Simulation summary

Within r²SCAN+rVV10, LiPu3Br8 in R-3m, no. 166 is found to have a layer net moment of 17 μB per formula unit, a layer thickness between outermost nuclei of 3.40 Å, a layer strain when freed of -0.9 %, a layer spacing in the crystal of 6.18 Å and a shortest contact between layers of 3.81 Å.
The Lu(Hf)-Sc(Hf) complex in monoclinic HfO2 was studied in PBE0 (remark: the host may rearrange around Lu_Hf–Sc_Hf(+1); the host may rearrange around Sc_Hf(+1)), where its binding energy (positive if they attract) (Lu_Hf(0) + Sc_Hf(+1) → Lu_Hf–Sc_Hf(+1)) equals 0.90 eV.
The (100) surface of BaRh2Si2 in P21/c, no. 14 (top layer Si, then Rh) was studied in r2SCAN, where its work function equals 4.1 eV.
Within r²SCAN+U, a random alloy of Sr2V0.75Ru0.25O4 in I4/mmm, no. 139 (remark: One of its two starts of the spins gave no result, and may have been far lower, so its energies are only upper limits) is found to have an energy of formation of -2.9 eV/atom.
Within r²SCAN+rVV10 with HSE06 band edges, a H(i) center in LaPS4 in I41/acd, no. 142 (remark: further charges may be stable) is found to have a zero phonon line (hole capture at charge -1) of 2.28 eV, a relaxation energy (hole capture at charge -1) of 0.89 eV, a mean phonon energy (hole capture at charge -1) of 31 meV, a lower bound on the Huang Rhys factor (hole capture at charge -1) of 28.8, a classical barrier to nonradiative capture (hole capture at charge -1) of 0.54 eV and an emission peak if radiative (hole capture at charge -1) of 1.39 eV.
Within r²SCAN+rVV10 with HSE06 band edges, a F(Te) center in AgAlTe2 in I-42d, no. 122 is found to have a zero phonon line (hole capture at charge 0) of 1.45 eV, a relaxation energy (hole capture at charge 0) of 0.69 eV, a mean phonon energy (hole capture at charge 0) of 23 meV, a lower bound on the Huang Rhys factor (hole capture at charge 0) of 29.7, a classical barrier to nonradiative capture (hole capture at charge 0) of 0.21 eV and an emission peak if radiative (hole capture at charge 0) of 0.76 eV.
Within r2SCAN, the (001) surface of UCoAs2 in P4/nmm, no. 129 (top layer U, then As) is found to have a work function of 2.7 eV.
Within r²SCAN+rVV10, C4H3CuI2N2 in P21/c, no. 14 is found to have a layer electron affinity of 4.14 eV, a layer thickness between outermost nuclei of 5.33 Å, a layer spacing in the crystal of 6.97 Å and a shortest contact between layers of 3.08 Å.
Within r²SCAN with HSE06 band edges, Ho on Al's site in Al2GeSe in I-42d (in the growth that favours it most) is found to have a formation energy with Fermi level at valence band top (charge +2) of 1.44 eV, a formation energy with Fermi level at valence band top (charge +1) of 1.79 eV, a formation energy with Fermi level at valence band top (charge 0) of 2.16 eV, a formation energy with Fermi level at valence band top (charge -1) of 4.29 eV and a formation energy with Fermi level at valence band top (charge -2) of 6.65 eV.
A Ge(P) center in SrCaP2 in P-62m, no. 189 (2e site at (0, 0, 0.19), most favorable growth conditions for the defect) was studied in r²SCAN+rVV10 with HSE06 band edges, where its formation energy with Fermi level in mid gap equals 1.38 eV.
Within r2SCAN, the (101) surface of Sc4CSb2 in I4/mmm (ending in Sb over Sc) is found to have a work function of 4.0 eV.
A v(F) center in LaSeF in P63/mmc, no. 194 (growth conditions most conducive to defect formation) was studied in r²SCAN with HSE06 band edges, where its formation energy with Fermi level at valence band top (charge +1) equals -2.24 eV and its formation energy with Fermi level at valence band top (charge 0) equals 0.28 eV.
Within HSE06, migration of the Sn interstitial in ordered zinc-blende InGaAs2 (2+ charge state) (remark: In r2SCAN a form with the displaced host atom further from the guest, or the host further rearranged, lies up to 0.1 eV below the lowest compact form) is found to have a migration barrier (within the (0 0 1) plane) of 0.94 eV.
Within r2SCAN, the (001) surface of Sc5NiPd4 in P4/mmm, no. 123 (top layer Sc, then Ni and, on the other side, top layer Pd, then Sc, Pd, Sc, Pd, Sc and Pd) is found to have a mean surface energy of 1.65 J/m² and a mean tensile surface stress averaged over directions of 1.3 N/m.
Ag vacancy in AgInTe2 in I-42d (in the growth that favours it most) was studied in r²SCAN+rVV10 with HSE06 band edges, where its formation energy with Fermi level at valence band top (charge 0) equals 0.54 eV and its formation energy with Fermi level at valence band top (charge -1) equals 0.57 eV.
A vanadium substitutional on Zr in Na2Cu2ZrS4 in C2/m, no. 12 was studied in r²SCAN with HSE06 band edges (remark: further charges may be stable), where its unpaired electrons (charge -1) equals 2.
A Zr(Y) center in B-type Y2O3 (Wyckoff position 4i (0.47, 0, 0.19), at the chemical potential limit that most favours the defect) was studied in r²SCAN with HSE06 band edges (remark: further charges may be stable), where its formation energy with Fermi level in mid gap equals -1.29 eV.
Within HSE06, a Li(Zn) center in MgCd2ZnTe4 in I-4, no. 82 is found to have a transition level above valence band (0/-1) of 0.10 eV and a transition level below conduction band (0/-1) of 2.04 eV.
Within HSE06, the (001) surface of Y2ZrS5 in Pnma (ending in S over 3 S, from the bulk band edges) is found to have an ionization energy of 6.6 eV.
Within DD-RSH-CAM, a Cl(Se) center in CsSnSe3 in P-1, no. 2 (on the 2i (0.34, 0.21, 0.95) site) (remark: further charges may be stable) is found to have a transition level above valence band (+1/-1) of 1.96 eV and a transition level below conduction band (+1/-1) of 0.48 eV.
Within r2SCAN, the (001) surface of Sr3Zn3Al in C2/m (ending in SrZn over Sr) is found to have a work function of 2.7 eV.
CuNiTe in C2/m, no. 12 was studied in r²SCAN+rVV10, where its states at Fermi level with spin-orbit coupling equals 0.60 per eV per atom.
Ag2NiScF7 in Imm2 was studied in r²SCAN+U, where its volume equals 14 Å³/atom.
Within r²SCAN with HSE06 band edges, a Ga(Se) center in CaGa2Se4 in Fddd, no. 70 (32h site at (0.0, 0.09, 0.25), under the most favorable growth conditions for the defect) (remark: further charges may be stable) is found to have a formation energy with Fermi level at valence band top (charge -3) of 10.52 eV.